DFT results

Q: What does r2SCAN+rVV10 give for the reaction N-H* + Si3H8 → N-SiH(SiH3)2* + H2 on amorphous Si3N4 with 4.3×10¹⁴ cm⁻² NH2 and 4.3×10¹⁴ cm⁻² NH (slab cell with a surface area of 1.16 nm²) (remark: its edge-sharing tetrahedra may be unusually reactive; one patch of a glass that a learned potential made; the slab has a lower form)?
A: The Si-N distance of the bond formed in the reaction, in the product geometry is 1.73 Å and the H-N distance of the bond formed in the reaction, in the product geometry is 1.01 Å.